Computed values

At the PET-MAD-S 1.6 (machine-learned potential) level, gallium on the aluminum site (next to 9 Al and 5 Ru) in Al3Ru2 (I4/mmm) (1 of 27 replaced) shows a substitution energy of 0.6 eV.